First-principles data

crystal, symmetry, method, result
NiNa2O3, Fddd, r²SCAN with spin–orbit coupling, energy separation of the spin-split valence bands 0.00 meV; linear spin-splitting coefficient for holes 0.00 eV Å; conduction band spin-splitting energy 0.00 meV; spin-splitting coefficient α for conduction electrons 0.00 eV Å
C13H10N2O2, P-1, r²SCAN with spin–orbit coupling, energy separation of the spin-split valence bands 0.00 meV; linear spin-splitting coefficient for holes 0.00 eV Å; conduction band spin-splitting energy 0.00 meV; spin-splitting coefficient α for conduction electrons 0.00 eV Å
KCsS3, Cmc21, r²SCAN with spin–orbit coupling, energy separation of the spin-split valence bands 1 meV; conduction band spin-splitting energy 0.00 meV
C16H14Cl2Mo2N6O5, P-1, r²SCAN with spin–orbit coupling, energy separation of the spin-split valence bands 0.00 meV; linear spin-splitting coefficient for holes 0.00 eV Å; conduction band spin-splitting energy 0.00 meV; spin-splitting coefficient α for conduction electrons 0.00 eV Å
W2CeBaN6, Amm2, r²SCAN with spin–orbit coupling, energy separation of the spin-split valence bands 2 meV; conduction band spin-splitting energy 0.00 meV; spin-splitting coefficient α for conduction electrons 0.25 eV Å
Zr3LiNa3Se8, R-3m, r²SCAN with spin–orbit coupling, energy separation of the spin-split valence bands 0.00 meV; linear spin-splitting coefficient for holes 0.00 eV Å; conduction band spin-splitting energy 0.00 meV; spin-splitting coefficient α for conduction electrons 0.00 eV Å
Ga2PbSe2S2, Cccm, r²SCAN with spin–orbit coupling, energy separation of the spin-split valence bands 0.00 meV; linear spin-splitting coefficient for holes 0.00 eV Å; conduction band spin-splitting energy 0.00 meV; spin-splitting coefficient α for conduction electrons 0.00 eV Å
CaTl2F8, C2/m, r²SCAN with spin–orbit coupling, energy separation of the spin-split valence bands 0.00 meV; linear spin-splitting coefficient for holes 0.00 eV Å; conduction band spin-splitting energy 0.00 meV; spin-splitting coefficient α for conduction electrons 0.00 eV Å
cuprous nitrate, R-3c, r²SCAN with spin–orbit coupling, energy separation of the spin-split valence bands 0.00 meV; linear spin-splitting coefficient for holes 0.00 eV Å; conduction band spin-splitting energy 0.00 meV; spin-splitting coefficient α for conduction electrons 0.00 eV Å
Cd4Te4O14, P-1, r²SCAN with spin–orbit coupling, energy separation of the spin-split valence bands 0.00 meV; linear spin-splitting coefficient for holes 0.00 eV Å; conduction band spin-splitting energy 0.00 meV; spin-splitting coefficient α for conduction electrons 0.00 eV Å
ZrGaBr7, Pc, r²SCAN with spin–orbit coupling, energy separation of the spin-split valence bands 43 meV; linear spin-splitting coefficient for holes 0.22 eV Å; conduction band spin-splitting energy 0.00 meV; spin-splitting coefficient α for conduction electrons 0.11 eV Å
livingstonite (HgSb4S8), -, r²SCAN with spin–orbit coupling, energy separation of the spin-split valence bands 0.00 meV; linear spin-splitting coefficient for holes 0.00 eV Å; conduction band spin-splitting energy 0.00 meV; spin-splitting coefficient α for conduction electrons 0.00 eV Å
C4H16Br6N2Sn, Pnnm, r²SCAN with spin–orbit coupling, energy separation of the spin-split valence bands 0.00 meV; linear spin-splitting coefficient for holes 0.00 eV Å; conduction band spin-splitting energy 0.00 meV; spin-splitting coefficient α for conduction electrons 0.00 eV Å
SrLaAgS3, Cmcm, r²SCAN with spin–orbit coupling, energy separation of the spin-split valence bands 0.00 meV; linear spin-splitting coefficient for holes 0.00 eV Å; conduction band spin-splitting energy 0.00 meV; spin-splitting coefficient α for conduction electrons 0.00 eV Å
perovskite GaYO3, Pnma, r²SCAN with spin–orbit coupling, energy separation of the spin-split valence bands 0.00 meV; linear spin-splitting coefficient for holes 0.00 eV Å; conduction band spin-splitting energy 0.00 meV; spin-splitting coefficient α for conduction electrons 0.00 eV Å
C20H18N2O2S2, P-1, r²SCAN with spin–orbit coupling, energy separation of the spin-split valence bands 0.00 meV; linear spin-splitting coefficient for holes 0.00 eV Å; conduction band spin-splitting energy 0.00 meV; spin-splitting coefficient α for conduction electrons 0.00 eV Å